crystal	symmetry	method	electrical resistivity at 300 K [uOhm cm]
Ti2HfO	Cmmm	DFT-r2SCAN	23.0
Ga6PdLa	P4/mmm	DFT-r2SCAN	24.0
SnPd2SrSi	P4/nmm	DFT-r2SCAN	33.0
SnRhTh	P-62m	DFT-r2SCAN	46.0
HfSn	P213	PBEsol + SOC	130.0
BiCa	P63/mmc	PBEsol + SOC	18.0
Fe15Pd	Pm-3m	DFT-PBEsol	12.0
In4Mg4Ca3	Immm	DFT-r2SCAN	33.0